Calculated properties

Within r2SCAN, TaCo₃ (101̄0) (P6₃/mmc, hexagonal) (8.8 Å thick film) is found to have an average nearest-neighbor distance of 2.431 Å, a film thickness t from the outermost nuclear positions of 7.162 Å and a closest atom–atom distance of 2.366 Å.